DFT results

ordered Ba0.5Sr0.5Zr0.5Ti0.5O3 (Pmm2, orthorhombic); LDA+U; hole mass (harmonic mean over directions): 1.311 m_e
cubic ZnSe (110), film thickness 6.0 Å; HSE06@PBE; theoretical smallest direct gap: 2.946 eV [lab value: bulk ZnSe (F-43m): band gap 2.67 eV (300 K, direct)]